* freestanding HfO2 membrane with (112) faces and 8 cation layers, derived from the tetragonal P42/nmc polymorph, indexed with a = 3.6 Å, b = 3.6 Å, c = 5.2 Å, 1 × (O → 2 F) per 36 Å² surface cell on each side: PBEsol on r²SCAN+rVV10 geometries (remark: not checked against measurements; the bare film is only metastable; it may have no barrier to the lower form; only metastable) surface reaction energy for HF on the bare film, per O swapped for 2 F with H2O eliminated (negative if downhill) -3.187 eV
* free-standing (001) slab of polar orthorhombic (Pca21) ZrO2 with 6 cation layers, polar axis c, with 2 × (OH⁻ added on the positive face and H⁺ added on the negative face) per 27 Å² cell, faces named by its polarization as cut: r²SCAN+rVV10 (remark: not checked against measurements; the film left that phase as it relaxed, and what it became depends on the search; rough, as the bare film leaves this phase) E_ads per charge pair put on the faces of the bare film by taking up H2O (negative if favourable) -2.123 eV
* a free-standing (010) film of 6 cation layers cut from polar orthorhombic (Pca21) Hf0.5Zr0.5O2, polar axis c, Hf and Zr in alternate planes, with 1 HF taken up on each face per 27 Å² cell: one-shot HSE06 on r²SCAN+rVV10 orbitals and geometries (remark: not checked against measurements; the bare film is only metastable) mean HF uptake energy per molecule, relative to the adsorbate-free film (negative if downhill) -2.230 eV